* monoclinic Pb2Ge2Se3Te3 (space group Cm), +4.5% uniaxial strain along [010]: PET-OMat-S (machine-learned potential) atomic volume 29.1 A^3/atom